amorphous HfO<sub>2</sub> with 6.7 OH groups/nm², N atom (bonded to 2 C and Al) of intact adsorbed Al(NMe2)3, adsorption density 0.84 nm⁻²
functional: r2SCAN ΔSCF on r2SCAN+rVV10 geometries
remark: not checked against measurements; one small patch, and a learned potential made the glass; at best metastable, as a reacted form is lower
N 1s core-level shift vs. N bonded to 2 C and Al in gaseous tris(dimethylamido)aluminum: -1.02 eV
initial-state part of the N 1s shift (relative to N bonded to 2 C and Al in gaseous Al(NMe2)3): -0.33 eV
final-state (screening) part of the N 1s shift (relative to N bonded to 2 C and Al in gaseous Al(NMe2)3): -0.69 eV